Simulation summary

HSE06, on the structure from r2SCAN, of the electrons alone, at long wavelengths predicts that Ca2ScRuO6 (P21/c, #14) has a linear birefringence of 0.034 and a refractive index n of 2.277.

r2SCAN, of the electrons alone, at long wavelengths predicts that Cd(C5H3O2N2)(N3) (P21/c, #14) has a linear birefringence of 0.244 and a refractive index n of 1.707.

In experiments on CaMgSi2O6 (C2/c), the size of the birefringence is 0.031 (diopside, at 589 nm) and the refractive index is 1.69 (diopside, single crystal, at 589 nm, mean of principal indices). r2SCAN, of the electrons alone, at long wavelengths predicts that diopside (calcium magnesium disilicate) (C2/c, #15) has a linear birefringence of 0.037 and a refractive index n of 1.689.

HSE06, on the structure from r2SCAN+U, of the electrons alone, at long wavelengths predicts that NaCo2(SeO4)2(OH)·H2O (Cm, #8) has a linear birefringence of 0.058 and a refractive index n of 1.712.

r2SCAN, of the electrons alone, at long wavelengths predicts that defect chalcopyrite HgIn2Te4 has a linear birefringence of 0.024 and a refractive index n of 3.075.

r2SCAN, of the electrons alone, at long wavelengths gives MgHgSe2 (Pmn21, #31) a linear birefringence of 0.128 and a refractive index n of 2.593.

r2SCAN, of the electrons alone, at long wavelengths gives Sr3Be2O5 (P21/c, #14) a linear birefringence of 0.013 and a refractive index n of 1.782.

r2SCANh, of the electrons alone, at long wavelengths predicts that Dion–Jacobson CsBa2Ta3O10 has a linear birefringence of 0.083 and a refractive index n of 1.973.

PBE0, of the electrons alone, at long wavelengths gives CaLu2O4 (Cmcm) a linear birefringence of 0.081 and a refractive index n of 1.921.

HSE06, on the structure from r2SCAN+U, of the electrons alone, at long wavelengths predicts that Li2Ni3AlO6 (C2) has a linear birefringence of 0.182 and a refractive index n of 2.175.

r2SCAN, of the electrons alone, at long wavelengths predicts that AgZnGaS3 (Cm, #8) has a linear birefringence of 0.055 and a refractive index n of 2.457.

r2SCAN, of the electrons alone, at long wavelengths predicts that Sr2ZnSbP (Cmc21, #36) has a linear birefringence of 0.340 and a refractive index n of 2.937.

r2SCAN, of the electrons alone, at long wavelengths predicts that AgInSiS4 (I-4, #82) has a linear birefringence of 0.011 and a refractive index n of 2.343.

r2SCAN, of the electrons alone, at long wavelengths gives LaBi3Te6 (P21/m) a linear birefringence of 0.339 and a refractive index n of 3.911.

r2SCANh, of the electrons alone, at long wavelengths gives Al2GeS (I-42d) a linear birefringence of 0.078 and a refractive index n of 2.909.

HSE06, on the structure from r2SCAN+U, of the electrons alone, at long wavelengths predicts that CuAs2O6 (C2/m) has a linear birefringence of 0.152 and a refractive index n of 1.980.